Simulation summary

DFT-r2SCAN predicts that a neutral Rh interstitial (Rhᵢ) in RhNiKCl₆ (P312) (calculated in a cell of 27 atoms) (remark: doubtful) has a largest shift of a host atom of 2.195 Å.

DFT-r2SCAN predicts that In₂Sc₃Te₆ (110) (C2/m) (t_film = 11.9 Å) has an electron affinity of 4.7 eV.